First-principles data

MS2 run on CsKPbO3 (#11) (remark: doubtful: it includes the strain energy of another functional's geometry) finished: ΔH_mix relative to Cs2PbO3 (Cmcm) and K2PbO3 (Cmcm) = -21.21 meV per atom